compound, space group, system, functional, result
BaV3O8, "C2/m, no. 12", at the lattice parameters of CaV3O8, PBEsol, net magnetic moment μ 0.08 μB per atom
Pd5AuCd2, "I4/mmm, no. 139", -, HSE06, DOS within ~0.2 eV of EF 0.333 states/eV per atom
ZnCuAl4O8, "F-43m, no. 216", 8 GPa, LDA, net magnetic moment μ 0.07 μB per atom
Nb3CoNi2Si3, "P3m1, no. 156", -, r2SCAN, V/N 14.9 A^3/atom